DFT results

compound  space group  method  calculated E_g [eV]
Ti2Ag3  I4/mmm  HSEsol  0.0